Simulation summary

| Formula | Space group | System | Method | Density of states within about 0.4 eV of the Fermi level [states/eV per atom] |
|---|---|---|---|---|
| V2Ru3Zn | P4/mmm | Au substituting for Ru (next to 6 Ru and 8 V), 1 in 12 | r2SCAN+SOC | 0.603 |